| Compound | Symmetry | Method | Reciprocal of the direction-averaged inverse hole effective mass [m_e] |
|---|---|---|---|
| rhombohedral B₂NP | R3m, no. 160 | optB88-vdW | 0.323 |